Calculations on Ca1 Eu2 O6 U1 (P2₁/c) with r2SCAN yield a μ_Eu of 6.36 Bohr magnetons and a μ_U of 0.82 Bohr magnetons.

With r2SCAN, we obtain for Li3 Pu1 S6 U2 (C2/m) an average net Bader charge per Li atom of 0.91 e, an average net Bader charge per U atom of 1.93 e, an average net Bader charge per Pu atom of 1.68 e and an average net Bader charge per S atom of -1.38 e.

With r2SCAN, we obtain for MgZnAl3 (P21/m) a Mg-site V_zz of -0.42 ×10²¹ V/m², a (V_xx − V_yy)/V_zz at the Mg site of 0.57, an absolute value of eQV_zz/h at the magnesium nucleus of 2.01 MHz, a Mg NQR frequency ν_NQR (highest line) of 0.569 MHz, a Zn-site V_zz of 3.50 ×10²¹ V/m² and a (V_xx − V_yy)/V_zz at the Zn site of 0.87.

With r2SCAN+rVV10, we obtain for K4CaBr6 (R-3c) a cell volume per atom of 33.3 Å³ per atom.